Ba2CuO2Cl (R-3m); derived from HSE06, and from the study of self-trapping (r2SCAN, with the carrier's self-interaction removed), with any spin-orbit correction; computed band gap (including any spin-orbit correction) minus the self-trapped hole level depth 2.75 eV
Cs2SiS3 (#12); derived from HSE06, and from the study of self-trapping (r2SCAN, with the carrier's self-interaction removed), with any spin-orbit correction; computed band gap (including any spin-orbit correction) minus the self-trapped hole level depth 2.59 eV
WTe3O12 (#2); derived from HSE06, and from the study of self-trapping (r2SCAN, with the carrier's self-interaction removed), with any spin-orbit correction; computed band gap (including any spin-orbit correction) minus the self-trapped hole level depth 1.91 eV
SmCuO2 (#166); derived from HSE06, and from the study of self-trapping (r2SCAN, with the carrier's self-interaction removed), with any spin-orbit correction (remark: 4f levels left out); computed band gap (including any spin-orbit correction) minus the self-trapped hole level depth 2.85 eV
behierite (TaBO4); derived from HSE06, and from the study of self-trapping (r2SCAN, with the carrier's self-interaction removed), with any spin-orbit correction; computed band gap (including any spin-orbit correction) minus the self-trapped hole level depth 4.24 eV
CdSeO3 (#62); derived from HSE06, and from the study of self-trapping (r2SCAN+rVV10, with the carrier's self-interaction removed), with any spin-orbit correction; computed band gap (including any spin-orbit correction) minus the self-trapped hole level depth 3.41 eV
Li3Zn2SbO6 (C2/m); derived from HSE06, and from the study of self-trapping (r2SCAN+rVV10, with the carrier's self-interaction removed), with any spin-orbit correction; computed band gap (including any spin-orbit correction) minus the self-trapped hole level depth 2.89 eV
Li2MgSnS4 (#31); derived from HSE06, and from the study of self-trapping (r2SCAN, with the carrier's self-interaction removed), with any spin-orbit correction; computed band gap (including any spin-orbit correction) minus the self-trapped hole level depth 2.35 eV